[DFT-r2SCAN] orthorhombic Y2Zn2Al intermetallic (space group Immm): average Bader volume per Y atom = 17.9 Å^3, average Bader volume per Zn atom = 25.1 Å^3, average Bader volume per Al atom = 21.1 Å^3
[r²SCAN+U+rVV10] monoclinic Sn3MnBr6Cl2 (space group C2/m): average Bader volume per Mn atom = 12.5 Å^3, average Bader volume per Sn atom = 23.2 Å^3, average Bader volume per Br atom = 37.3 Å^3, average Bader volume per Cl atom = 33.5 Å^3
[r²SCAN+rVV10] orthorhombic francium copper magnesium selenide (FrCuMgSe2) (space group Cmme): Bader partial charge averaged over Fr sites = 0.80 e, Bader partial charge averaged over Cu sites = 0.25 e, Bader partial charge averaged over Mg sites = 1.64 e, Bader partial charge averaged over Se sites = -1.35 e
[DFT-r2SCAN] hexagonal Nb4SiC2S (space group P-6m2): unscreened Drude ħω_p = 4.55 eV, lowest bare plasma energy over all polarisations = 4.24 eV, first (lowest) plasmon energy = 21.81 eV, plasmonic figure of merit −ε′/ε″ at 633 nm = 0.26, absorptance averaged over the solar spectrum in the opaque limit = 39 %, visible transmittance T_vis at a film thickness of 10 nm = 25 %
[DFT-r2SCAN] orthorhombic lithium nickel uranium sulfide (LiNiU2S5) (space group Cmc21): average Bader volume per Li atom = 3.6 Å^3, average Bader volume per Ni atom = 11.8 Å^3, average Bader volume per U atom = 19.1 Å^3, average Bader volume per S atom = 23.4 Å^3
[DFT-r2SCAN] trigonal K3Nb3O12B2 (space group P31m): bulk modulus B_0 = 125 GPa
[DFT-r2SCAN] tetragonal barium cobalt nickel phosphide (BaCoNiP2) (space group I-4m2): electronic density of states at the Fermi level N(E_F) = 0.63 per eV per atom
[r²SCAN+U shifted to the HSE06 gap] orthorhombic barium yttrium iron oxide (Ba4Y2Fe2O11) (space group Pmc21): theoretical E_onset − E_g = 0.39 eV, E_onset (direct absorption, α = 10/μm) = 2.88 eV, absorption coefficient at 589 nm from direct transitions = 0.00 per μm, η_max of an ideal 0.5 μm thick solar cell (direct transitions only) = 14.3 %